Within r2SCAN+D3(BJ), the (010) surface plane of TaNb2Mo2Si10 (Fmmm, orthorhombic) (8.0 Å thin film) is found to have a work function of 4.34 eV. A Ge dopant on a Ga site (GeGa) in Ga2SiS (I-42d, tetragonal) (substituted fraction x = 1/20) was studied in HISS (remark: doubtful), where its calculated widest gap near the Fermi level equals 0.909 eV. Within r2SCAN meta-GGA, Ru4Rh (P-3m1, trigonal) is found to have a density of states within about 0.2 eV of the Fermi level of 0.871 states/eV per atom. MgCdZnTe3 (C2, monoclinic) was studied in PET-OMat-S (machine-learned potential), where its volume equals 33.4 Å³/atom.